| Formula | Space group | Method | Remark | Energy of mixing from Al2AsSb and Al2PSb in the R-3m structure [meV/atom] |
|---|---|---|---|---|
| Al8As3PSb4 | R-3m | LAK | doubtful: it includes the strain energy of another functional's geometry | 3.604 |